## free-standing (010) slab of polar orthorhombic (Pca21) ZrO2 with 6 cation layers, c-axis polarization, (2×1) surface cell, unpassivated, 1 Ti on Zr sites in a 54 Å² cell, dopants in the second cation layer
r²SCAN+rVV10 results
remark: this method missed its lab check
titanium segregation energy E_seg (zero at mid-film, negative = more stable): -0.324 eV per Ti

## free-standing (111) slab of monoclinic (P21/c) Hf0.5Zr0.5O2 with 6 cation layers, Hf and Zr in alternate planes, bare, doped with 1 Ti for Hf per 49 Å² cell, dopants in the second cation layer
one-shot HSE06 on r²SCAN+rVV10 orbitals and geometries results
remark: the same calculation in r2SCAN+rVV10 missed its lab check
titanium segregation energy E_seg (zero at mid-film, negative = more stable): -0.188 eV per Ti